{"compound": "ordered GaTe₀.₅S₀.₅", "space_group": "R-3m", "system": "-0.5% biaxial strain parallel to (10-10)", "method": "PET-OMat-S (machine-learned potential)", "V/N [Å3/atom]": 22.3}
{"compound": "FeZn₃C₄", "space_group": "Immm", "system": "external pressure of 8 GPa", "method": "PBEsol", "maximum distance from Zn to its first-shell neighbors [Å]": 2.801, "volumetric strain [%]": -4.407}
{"compound": "NbNiAl₂", "space_group": "I-4m2", "method": "PBEsol", "unit cell dimension a [Å]": 3.773, "cell length c [Å]": 8.097, "mass per unit volume [g cm⁻³]": 5.923, "nearest-neighbor distance averaged over all atoms [Å]": 2.668, "smallest first-neighbour distance of nickel [Å]": 2.668, "maximum distance from Ni to its first-shell neighbors [Å]": 2.767}
{"compound": "Cu3Fe2CoO6", "space_group": "C2/m", "method": "PBE+U", "V/N [Å3/atom]": 10.5}